| Crystal | System | Theory | Remark | C 1s binding energy (referenced to the vacuum level of the adsorbate-free surface, calibrated to one measured line) [eV] |
|---|---|---|---|---|
| hydroxylated α-cristobalite SiO₂(101) (single silanols, 4.9 OH/nm²) | C atom (in C4H12NO3Si; bonded to 2 H, O and Si) of the adsorbed product of the step O-SiMe2(NMe2)* + O3 → O-SiMe(NMe2)(CH2-OOOH)* (earlier: SiMe2(NMe2)2 binds at O-H and loses NMe2 as HNMe2), θ = 0.61 nm⁻² | HSE06 ΔSCF on r2SCAN+rVV10 geometries | its lab check passed, but had no case like this; the product may have lower forms | 291.66 |